Q: What does PBE+D3(BJ) give for Bi₂SbAsS₄I₄ (Pm, no. 6)?
A: The average bond length from Sb to its 3 closest atoms is 2.638 Å and the average bond length from As to its 3 closest atoms is 2.473 Å.

Q: What does HSE give for GaTlPAs (R3m, no. 160)?
A: The theoretical smallest direct gap is 0.333 eV.

Task: estimate the GGA-PBEsol result for a (100) slab of Ti₃Hf (Imm2, no. 44) (9.0 Å thick).
Answer: surface formation energy 2.01 J/m²

Q: What does PBE+D3(BJ) give for a neutral vacant Se site (site 1 of 4) in MoNbSe₄ (P3̄m1, no. 164) (pure-element reservoirs, 36-atom supercell)?
A: The formation enthalpy is 2.74 eV.

Q: What does LAK give for GeBi₂Se₂Te₂ (R3m, no. 160)?
A: The directional harmonic mean hole mass ⟨1/m_h*⟩⁻¹ is 0.745 mₑ.

Q: What does r²SCAN give for a sheet of PbFI (under +1.5% of biaxial strain in its plane)?
A: The ionization energy is 6.95 eV.

Q: What does HSE06@PBE give for the (11-20) surface of InGaP2 (P3m1) (8.0 Å film)?
A: The theoretical bandgap energy is 2.33 eV.
As measured, bulk Ga0.5In0.5P (alloy, F-43m) has a band gap of 1.9 eV (298 K, direct, random alloy (disordered Ga/In)).

Q: What does GGA-PBEsol give for a neutral O vacancy (next to 1 Ge and 2 Sn) in SnGeO4 (Cmmm) (24-atom cell, from the pure elements)?
A: The formation enthalpy is 3.85 eV.

Task: estimate the GGA-PBEsol result for a thin film exposing the (001) face of aluminum (roughly 10 Å in thickness, outermost Al sites occupied by Ni).
Answer: theoretical bandgap energy 0.00 eV

Task: estimate the HSEsol result for HfSSe (P3m1, no. 156) (ε_biaxial = +1.5%, strain plane (0001)).
Answer: theoretical maximum gap around the Fermi energy 1.366 eV and theoretical E_gap (HOMO-LUMO) 1.366 eV

Q: What does GGA-PBEsol give for a neutral vacant Sn site (site 1 of 2) in Sn₂Pb₂RbCsO₇ (P3, no. 143) (supercell size: 26 atoms)?
A: The net magnetic moment of the simulation cell (spin only) is 4 Bohr magnetons and the largest atomic spin magnetic moment is 0.893 Bohr magnetons.

Q: What does GGA-PBE give for the (11-20) surface of PbCdTe2 (R-3m) (8.8 Å film)?
A: The ionization energy is 4.68 eV.

Q: What does PBE+D3(BJ) give for Cd₂Mg₂Se₃S (Cm, no. 8)?
A: The average electron effective mass is 0.15 mₑ.

Q: What does LDA give for a neutral vacant Ga site in Ga₂Nb₃ (P4/mbm, no. 127) (supercell size: 30 atoms)?
A: The N(E) within ~0.4 eV of E_F is 0.569 states/eV per atom.

Q: What does revPBE give for neutral interstitial Rb in BiRbTe₂ (P6₃/mmc, no. 194) (pure-element reservoirs, 32-atom supercell) (remark: doubtful: it includes the strain energy of another functional's geometry)?
A: The formation enthalpy is 1.41 eV.

Task: estimate the GGA-PBE result for a (112̄0) slab of Al₃GaP₂Sb₂ (R3m, no. 160) (6.2 Å thick).
Answer: theoretical bandgap energy 0.19 eV